First-principles data

## elementary step CoH(PF3)4* → CoH(PF3)3* + PF3* on the Co/Si termination of CoSi(100) in the presence of 14.1 preadsorbed Si atoms/nm², surface cell area 1.56 nm²
r2SCAN+rVV10//rev-vdW-DF2 results
remark: the same calculation in rev-vdW-DF2 missed its lab check on clean surfaces' barriers; the slab's lower magnetic state isn't used; the clean surface's value is doubtful
energy of the transition state less that on the clean surface, both relative to the gas: 1.16 eV

## wurtzite GaN (P63mc), Ge on Ga's site next to Li on Ga's site, charge +1, spin 1, about C1 symmetry, nucleus: Ga with 4 N at 1.92 to 1.96 Å, 1.94 Å from the atom with the most spin
HSE06 results
remark: the isotropic part lacks core polarization
isotropic ⁶⁹Ga hyperfine coupling a: -51.8 MHz
axial ⁶⁹Ga hyperfine coupling b (A∥ = a + 2b): 0.51 MHz